First-principles data

AgMoO6P [P2_1/c], C_O center, on the 4e position, fractional coordinates 0.04, 0.16, 0.76 by r2SCAN with HSE06 band edges → number of unpaired electrons in the +4 charge state 0.00, number of unpaired electrons in the +3 charge state 1, number of unpaired electrons in the +2 charge state 0.00, number of unpaired electrons in the +1 charge state 1, number of unpaired electrons in the 0 charge state 0.00
filled β-manganese Co2Mo3N (100), outermost layer Mo, subsurface Co by r²SCAN → perpendicular relaxation of the outermost molybdenum atoms away from the slab's central plane -0.17 angstrom
ordered Ga0.25Al0.75N [Pm], Ho_Ga center by r2SCAN with HSE06 band edges → unpaired electron count excluding 4f shells at charge +1 1, unpaired electron count excluding 4f shells at charge 0 0.00
lithium oxide (Li2O2) [C2/m], N_O center by r2SCAN with HSE06 band edges → emission linewidth at 300 K for hole capture by the -1 charge state 0.89 eV
titanium oxide (Ti6O) [P-31m], (10-10)-oriented surface, outermost layer 2 Ti, subsurface Ti2O by r²SCAN → workfunction 3.2 eV
BaO8P2Si [C2/m], Al_Si center by r2SCAN with HSE06 band edges (remark: further charges may be stable) → 0–0 transition energy for electron capture starting from charge state 0 5.90 eV, lattice reorganization energy λ (e⁻ capture, initial q = 0) 1.59 eV, mean energy of the phonons coupled to electron capture by a center of charge 0 94 meV, Huang–Rhys factor S (lower bound, electron capture, q = 0) 16.9, classical energy barrier to non-radiative electron capture by the defect in charge state 0 2.90 eV, emission peak energy for radiative electron capture in charge state 0 4.30 eV
copper magnesium aluminum selenide (CuMg2AlSe4) [I-42m], V_Cu center by r2SCAN with HSE06 band edges (remark: further charges may be stable) → (0/1-) thermodynamic transition level above the valence band edge 0.48 eV, (0/1-) thermodynamic transition level below the conduction band edge 2.23 eV
η-Ta2N3 [Pnma], N migration by the vacancy mechanism, path: the easiest that leads in all three directions by r2SCAN on a learned potential's paths → migration energy for three-dimensional diffusion 2.66 eV